First-principles data

ZnO (space group P6$_3$mc), As_O at the (10-10) IDB* inversion domain boundary, defect charge of -1 by r²SCAN (remark: not checked against measurements) => ΔE$_{seg}$ (site adjacent to the fault plane, nearest position, negative = segregation favored) 0.078 eV, segregation energy at the lowest-energy site near the fault (negative = bound) -0.039 eV
SiC (space group F-43m), Te_Si at the (111) intrinsic stacking fault, defect charge of 0 by HSE06 on r²SCAN geometries (VASP) (remark: not checked against measurements; the charge may not stay on the guest; a lower structure may be missing) => ΔE$_{seg}$ (site adjacent to the fault plane, nearest position, negative = segregation favored) 0.844 eV, segregation energy at the lowest-energy site near the fault (negative = bound) 0.302 eV
AlSb (space group F-43m), Ca_Al at the (111) intrinsic stacking fault, defect charge of -1 by r²SCAN (VASP) (remark: not checked against measurements; uncertain by about 0.005 eV from the potential step across the fault) => dopant segregation energy at the site closest to the fault plane, taken from the side of the polar fault with the lower dopant energy, negative values meaning segregation is favored -0.129 eV
ZnTe (space group F-43m), H interstitial at the (111) CTB, rotational twin, defect charge q = +1 by HSE06 on r²SCAN geometries (remark: not checked against measurements) => minimum segregation energy over sites in the planar fault, for the side of the polar fault on which the defect has the lower energy, negative if bound to the fault -0.017 eV